* Al3 Ga3 P4 Sb2 in P3m1: r2SCAN ΔE$_{f}$ -0.40 eV/atom
* CaLu2O4 in Fd-3m: AM05 ΔE$_{f}$ -3.43 eV/atom
* Hg1 Pb1 Se2 in P4/mmm: r2SCAN ΔE$_{f}$ -0.36 eV/atom
* MnCo2Se4 in C2/m: optB88-vdW (remark: doubtful: it includes the strain energy of another functional's geometry) ΔE$_{f}$ -0.27 eV/atom
* Ge1 Hf1 S4 in I4$_{1}$/a: SevenNet-l3i5 (machine-learned potential) ΔE$_{f}$ -0.76 eV/atom
* Ir3 Sc4 in R$\bar{3}$m: PET-OMat-S (machine-learned potential) ΔE$_{f}$ -0.92 eV/atom
* Cu2 Ir1 Ni1 in I4/mmm: PBEsol ΔE$_{f}$ 0.17 eV/atom
* NiSn2P3 in Cm: SCAN ΔE$_{f}$ -0.09 eV/atom
* IrNi in Pm-3m: RPA@PBEsol (remark: doubtful: it includes the strain energy of another functional's geometry) ΔE$_{f}$ 0.12 eV/atom
* C5 Nb1 Zr5 in C2/m: PET-OMAD-S (machine-learned potential) ΔE$_{f}$ -0.85 eV/atom
* In1 O6 Sc3 in Cm: SevenNet-0 (machine-learned potential) ΔE$_{f}$ -3.03 eV/atom
* Ag2 Ba1 Se4 Si1 in I$\bar{4}$2m: PET-MAD-S 1.6 (machine-learned potential) ΔE$_{f}$ -0.93 eV/atom
* In1 O1 Sn3 in Cmcm: PBEsol ΔE$_{f}$ -0.32 eV/atom
* C9 F5 N1 in P$\bar{1}$: rev-vdW-DF2 (remark: doubtful: it includes the strain energy of another functional's geometry) ΔE$_{f}$ -0.23 eV/atom
* Au3 O4 P1 in P$\bar{4}$3m: PBEsol+D3(BJ) ΔE$_{f}$ -0.45 eV/atom
* Ni5 Zn1 in P$\bar{6}$2m: MS-B86bl (remark: doubtful: it includes the strain energy of another functional's geometry) ΔE$_{f}$ -0.03 eV/atom